Computed values

Formula & System & Theory & Remark & Energy above the mean of the adjacent charge states, positive if this form is never stable, only the hydride counted at -1 [eV] \\
\hline
amorphous phase of InGaZnO4 (3 K/ps quench) & interstitial H (charge 0; as H on metal; nearest metals Zn at 1.7 Å, Ga at 2.2 Å, Ga at 2.7 Å, In at 2.9 Å and Zn at 3.2 Å) & HSE06 & not checked against measurements; a learned potential made the glass & 2.11 \\